reaction NiCl2* + Si* → NiCl* + SiCl* on Ni/Si-terminated NiSi(010) (axes b < a < c) / rev-vdW-DF2 (remark: the barrier may be too low, as DFT didn't follow the whole path) / Ni–Cl distance in the transition state, breaking bond 2.21 Å / Cl–Si distance in the transition state, forming bond 2.74 Å / TS imaginary mode frequency with a frozen slab (absolute value) 71 1/cm / Q_ads^TS (Bader, net) -0.74 e / zero-point energy correction to the forward activation energy 0.00 eV
transfer of one chlorine atom from NiCl2* to the surface, leaving NiCl*, on Al/Ni-terminated NiAl(110) with Ni preadsorbed at an areal density of 22.4 nm⁻², surface cell area 0.94 nm² / rev-vdW-DF2 (remark: the saddle has no imaginary mode on a rigid slab; the surface itself rearranges; the program warned about an electronic state; the layer rearranges into a higher form than its reference, and a lower one may exist; the saddle is mainly another motion than the bond's breaking) / Ni–Cl distance in the transition state, breaking bond 2.32 Å / Q_ads^TS (Bader, net) -0.65 e / zero-point energy correction to the forward activation energy -0.01 eV
conversion of Al(N(CH3)2)3 and NiCl2 into Al(N(CH3)2)3Cl and NiCl (all adsorbed) on the aluminum-terminated (10-11) face of Ni2Al3 / rev-vdW-DF2 / Ni–Cl distance in the transition state, breaking bond 4.12 Å / Al–Cl distance in the transition state, forming bond 2.68 Å / TS imaginary mode frequency with a frozen slab (absolute value) 42 1/cm / Q_ads^TS (Bader, net) -3.60 e / zero-point energy correction to the forward activation energy 0.04 eV